DFT results

Compound & Case & Method & Remark & Result \\
\hline
gallium(III) nitride & W$_{\mathrm{i}}$, net magnetization 1 μB (q = +5), 0 μB (q = +4) & DD-r2SCAN & an unsure charge correction & mass-weighted lattice relaxation ΔQ between the +5 and +4 charge states 1.79 amu^½ Å; peak atomic displacement for the +5/+4 charge-state pair 0.11 Å \\
clean Cu(111) & reaction Hf(NMe2)4 → C8H23HfN4* + H* (by C-H scission; Hf(NMe2)4 = tetrakis(dimethylamido)hafnium) at a full inhibitor layer of benzenethiol (bound by PhSH → C6H5S* + ½ H2; 5.4 per nm²), less one molecule per cell,, 10 Pa gas pressure, 1.48 nm² cell & transition-state theory on r2SCAN+rVV10 & not checked against measurements; a higher saddle may lie on the way; a product has no bond to the surface, and might desorb; a surface atom is drawn up, over an unknown barrier; an unconfirmed saddle; assumes that the H is carried off; the inhibitors move aside, over an unknown barrier; with estimated vibrations & log₁₀ of the net reaction rate per surface site (s⁻¹) at 150 °C, side reactions ignored -31.9; log₁₀ of the net reaction rate per surface site (s⁻¹) at 250 °C, side reactions ignored -26.8; log₁₀ of the net reaction rate per surface site (s⁻¹) at 350 °C, side reactions ignored -23.4 \\
gas-phase reaction LaBr2 → LaBr + Br & - & a collision-limit estimate on ωB97M-V//PBE0-D3(BJ) & not checked against measurements; spin-contaminated; a ground state's spin is unsure & log10(k∞,max/s⁻¹) at 200 °C -32.7; log10(k∞,max/s⁻¹) at 300 °C -24.4; log10(k∞,max/s⁻¹) at 400 °C -18.5 \\
F at the coincidence interface of Rh(111) with Si-terminated 3C-SiC(111) & one solute atom per 0.75 nm², matched at 4:3 surface cells, rotated by 30°, SiC strained by 0.7% and 0.7% & r²SCAN & not checked against measurements; an idealized interface, with no sites tried inside the SiC; the conductor would break within itself first & solute free-surface segregation energy, Rh fracture surface vs bulk Rh substitutional site (negative if favourable) -3.71 eV \\
gaseous MoCp2Cl2 & partial pressure 10 Pa in 100 Pa of N$_{2}$ & unimolecular rate theory on ωB97M-V//PBE0-D3(BJ) & this method missed its lab check on main-group rates; the fastest channel needs a change of spin, so may be far slower; unsure, as CCSD(T) disagrees & lg(k$_{upper}$ / s⁻¹) at 100 °C, one-step unimolecular decomposition, sum over channels -12.8; lg(k$_{upper}$ / s⁻¹) at 200 °C, one-step unimolecular decomposition, sum over channels -5.4; lg(k$_{upper}$ / s⁻¹) at 300 °C, one-step unimolecular decomposition, sum over channels -0.6; lg(k$_{upper}$ / s⁻¹) at 400 °C, one-step unimolecular decomposition, sum over channels 2.7; conservative (lower-bound) decomposition temperature, total one-step unimolecular rate of 0.01 s⁻¹ 265 °C \\
vitreous Si$_{3}$N$_{4}$ & reaction Si-N + NH3 → Si-NH2 + H-N of one molecule with one Si-N bond, one typical bond, r = 1.74 Å, θ(Si–N–Si) = 118°/124° to it, nearest neighbors of attacked Si: 4 N, of leaving N: 3 Si & PBE0-D3(BJ) on r2SCAN+rVV10 geometries & a learned potential made the glass; the attacked bond doesn't fully break & calculated product-state energy gap of the cell at the Gamma point 4.56 eV \\
elementary step SiH$_{3}$F* + * → SiH$_{3}$* + F* on tetragonal WSi$_{2}$(112) with Si termination & - & r2SCAN+rVV10//rev-vdW-DF2 & the same calculation in rev-vdW-DF2 missed its lab check & E$_{TS}$ − E$_{IS}$, with the adsorbed reactant as initial state 0.60 eV; transition-state energy referenced to the vapor-phase reactant 0.31 eV \\
amorphous InGaZnO4 (cooled at 270 K/ps) & O atom (bonded to 3 In and 1 Zn; to 2 In and 2 Zn without the defect; 3.78 Å from the defect) at an O vacancy (charge +2; the missing O was bonded to 1 In, 1 Ga and 2 Zn; nearest metals Zn at 1.6 Å, In at 2.3 Å, Zn at 2.3 Å, Ga at 2.7 Å and In at 3.4 Å) & LAK on r2SCAN geometries & such values missed their lab check; a learned potential made the glass & electric quadrupole coupling constant C_Q of the O-17 nucleus 3.01 MHz \\